First-principles data

Q: What does PBEsol give for the (010) surface of InAl3P2As2 (space group Cm) (10.0 Å film)?
A: The surface energy is 0.82 J/m2.

Task: estimate the r2SCAN result for Zr5Pb3P (space group P63/mcm).
Answer: density of states within about 0.4 eV of the Fermi level 0.518 states/eV per atom